First-principles data

Calculations on the (110) surface of lithium aluminum diselenide (LiAlSe₂) in No. 122 (4.1 Å thick film) with GGA-PBEsol yield a surface energy of 0.28 J/m2.
Calculations on the (100) surface of Ru2Co2NiSi10 in C2/m (9.1 Å film) with HSE yield a work function of 4.34 eV.
Calculations on Mg3ZnO4 in P4/nmm with HSE yield a calculated widest gap near the Fermi level of 4.482 eV and a calculated gap between filled and empty levels of 4.482 eV.
With r2SCAN+rVV10, we obtain for substitutional nickel on the palladium site (Ni<sub>Pd</sub>) in PtPdCaGe<sub>2</sub> in I-4m2, tetragonal (1-in-5 replacement) a density of states within about 0.4 eV of the Fermi level of 0.482 states/eV per atom.